Computed values

Within r2SCAN on HSE06 geometries, a defect pair of a H interstitial and a H interstitial in cubic yttrium sesquioxide (charge -1, spin 1/2, about C3 symmetry, nucleus: Y with 6 O at 2.26 to 2.32 Å and 1 H at 2.46 Å, 2.46 Å from the atom with the most spin, mean of 3 alike) (remark: this charge is never the stable one; the isotropic part lacks core polarization) is found to have a ⁸⁹Y isotropic hyperfine coupling constant of 7.75 MHz and an Y-89 axial HFCC b (A∥ = a_iso + 2b) of -0.14 MHz.